First-principles data

compound; space group; case; theory; remark; charge-state -1 relaxation volume, Fermi level pinned to the valence band edge [Å3]; relaxation volume (charge state -1, electron reservoir at the CBM) [Å3]; biaxial strain coefficient of the formation energy ((001) plane, tensile strain positive) in charge state -1, Fermi energy at the valence-band maximum [meV/%]; strain derivative of the defect formation energy for uniaxial stress along [100] (tensile strain positive), charge state -1, E_F at the VBM, minimum over defect orientations [meV/%]; upper limit over orientations of the formation energy vs. tensile strain slope, uniaxial stress along [100], charge -1, Fermi energy at the valence band edge [meV/%]
quartz (SiO2); P3221, no. 154; (Zr_Si–B_Si) defect complex, lowest-energy configuration for each charge state; HSE; not checked against measurements; 9.1; -7.7; -45; -62; 38